Computed values

When O-vacancy defect near the interface between Al<sub>2</sub>O<sub>3</sub> and Al<sub>0.25</sub>Ga<sub>0.75</sub>N(0001) (1.1 Å into the amorphous Al2O3 from interface 1, the Ga face, (0001), of Al0.25Ga0.75N against Al2O3, at a site bonded to 2 Al + 1 Ga) is calculated with DFT-r2SCAN (remark: one site in one model; a metastable level in HSE06; a lower structure may be missing; the same calculation in HSE06 missed its lab check), the Fermi level position above the Al<sub>0.25</sub>Ga<sub>0.75</sub>N VBM where the stable charge state changes between +2 and +1 is 1.92 eV.

We ran DFT-HSE06 on an N vacancy near the interface of Si3N4 on the polar faces of Al0.25Ga0.75N (1.4 Å into the amorphous Si3N4 from interface 2, the N face, (000-1), of Al0.25Ga0.75N against Si3N4, at a site bonded to 3 Si) (remark: one site in one model; not converged with the cell's size; this method missed its lab check) and found that its Fermi level position above the Al<sub>0.25</sub>Ga<sub>0.75</sub>N VBM where the stable charge state changes between +1 and -1 is 2.97 eV, its conduction band minimum of Al<sub>0.25</sub>Ga<sub>0.75</sub>N minus the (+1/-1) charge transition level is 0.75 eV, its ε(+1/-1) − E<sub>VBM</sub>, a-Si<sub>3</sub>N<sub>4</sub> is 2.42 eV and its CTL (+1/-1) depth below the a-Si<sub>3</sub>N<sub>4</sub> CBM is 2.02 eV.